transition-state theory on ωB97M-V//r2SCAN+rVV10 gives the reaction O-[C3H9Si]* + MoOF4 → O-MoOF3* + [C3H9Si]F at a full inhibitor layer of (dimethylamino)trimethylsilane (bound by SiMe3(NMe2) + H* → SiC3H9* + C2H7N; 2.8 per nm²), less one molecule per cell, on amorphous SiO2 with 4.1×10¹⁴ OH/cm² (in-plane cell area 1.45 nm², pressure of the gas 10 Pa) (remark: not checked against measurements; one patch of a glass that a learned potential made; the slab has a lower form; with estimated vibrations) a common logarithm of the net per-site reaction rate in s⁻¹ at 250 °C, competition from other reactions ignored of -7.3, a common logarithm of the net per-site reaction rate in s⁻¹ at 400 °C, competition from other reactions ignored of -5.6 and a common logarithm of the net per-site reaction rate in s⁻¹ at 550 °C, competition from other reactions ignored of -4.6.